Simulation summary

* reaction Mo(CH2CHCH2)4(g) + 2 chd(g) → Mo(s) + 2 C6H6(g) + 4 CH3CHCH2(g), chd: 1,3-cyclohexadiene: RPBE//rev-vdW-DF2 (remark: this method missed its lab check, putting depositions too far uphill) reaction energy (electronic) -3.88 eV, reaction free energy ΔG(T = 200 °C, p$_{i}$ = 1 bar for each gas) -6.82 eV, reaction free energy ΔG(T = 300 °C, p$_{i}$ = 1 bar for each gas) -7.39 eV, reaction free energy ΔG(T = 400 °C, p$_{i}$ = 1 bar for each gas) -7.96 eV
* gaseous GeCl3(O2CH)⁺, doublet, cation of: trichloro(formato)germane: ωB97X-D3(BJ) shortest Ge–Cl bond length (central atom to ligand) 2.061 angstrom, longest Ge(center)–Cl(ligand) distance 2.142 angstrom, shortest Ge–O bond length (central atom to ligand) 1.862 angstrom, longest Ge(center)–O(ligand) distance 3.097 angstrom, smallest angle subtended at germanium by two bonded chlorine atoms 113 degrees, ∠(Cl–Ge–Cl)_max 118 degrees
* H/Ti$_{5}$Si$_{3}$(0001) adlayer system with atomic H on the mixed Si/Ti termination, A = 1.44 nm²: r2SCAN+rVV10//rev-vdW-DF2 (remark: not checked against measurements; run without spin, with rev-vdW-DF2's change with spin added) mean reaction energy per adsorbate for forming the adlayer from H$_{2}$(g), at 2.1 nm⁻² -1.48 eV, mean reaction energy per adsorbate for forming the adlayer from H$_{2}$(g), at 4.2 nm⁻² -1.04 eV, mean reaction energy per adsorbate for forming the adlayer from H$_{2}$(g), at 14.6 nm⁻² -0.53 eV, mean reaction energy per adsorbate for forming the adlayer from H$_{2}$(g), at 23.6 nm⁻² -0.27 eV
* GaN (P6$_{3}$mc), nickel on the gallium sublattice at a threading screw dislocation with b = [0001], pure screw, b = [0001] along its own line, minimum-energy core found, single defect in a cell 10.4 Å long along the line: dielectric-dependent r2SCAN hybrid on r2SCAN geometries (remark: the same calculation in r2SCAN missed its lab check in Si) defect–dislocation binding energy for q = 0, positive for attraction 2.28 eV
* the gas-phase dissociation Fe(dmbd)(CO)2 → Fe(CO)2 + dmbd, dmbd: 2,3-dimethylbutadiene: ωB97M-V//ωB97X-D3(BJ) (remark: not checked against measurements; a ground state's spin is unsure) bond dissociation energy (BDE) at 0 K 1.96 eV
* amorphous Si$_{36}$F$_{8}$O$_{68}$ representing fluorosilicate glass (SiOF) with 7 at.% F, reaction Si-F + HBr → Si-Br + HF of one molecule with one Si-F bond, at one 1.58 Å Si–F bond selected for a low transition-state energy, attacked Si coordinated by 1 F and 3 O, leaving F by 1 Si: r2SCAN on r2SCAN+rVV10 geometries (remark: not checked against measurements; the glass is a bond-switching model) energy of the unreacted molecule adjacent to the bond vs. the isolated molecule and guest-free glass -0.19 eV
* Si(100)-(2×1) with two H atoms per dimer, one at each end, C atom (in C3H8N; bonded to 3 H and C) of the adsorbed product of the step Si-H* + Hf(NEtMe)4 → Si-NEtMe* + HfH(NEtMe)3, surface concentration Γ = 0.85 nm⁻²: HSE06 ΔSCF on r2SCAN+rVV10 geometries (remark: not checked against measurements; the product may have lower forms) C 1s XPS chemical shift with respect to C bonded to 3 H and one C in gaseous tetrakis(ethylmethylamido)hafnium -0.64 eV
* alpha-quartz SiO2 (P3221), vacancy of O, net spin 1 μB at charge +1 and 0 μB at charge 0, in a metastable form at charge 0: HSE06 (remark: one charge is never the lowest (negative U); such barriers missed their lab check, and real ones can be far lower) classical e⁻ capture barrier (CCD curve crossing, q$_{initial}$ = +1) 0.38 eV, activation barrier for capture of an electron at charge +1, Marcus model 0.28 eV, Marcus barrier height for hole trapping at the defect with charge 0 1.88 eV